Simulation summary

According to r²SCAN-D4/SMD//B3LYP-D4 with no outer waters, the electrode half-reaction [TiF3(OH)(H2O)2] + H⁺ + e⁻ = [TiF3(H2O)3] in water (remark: the same calculation in ωB97M-V/SMD missed its lab check; the method's mean absolute error on like measurements is 0.26 V) has a standard reduction potential vs SHE of -0.80 V.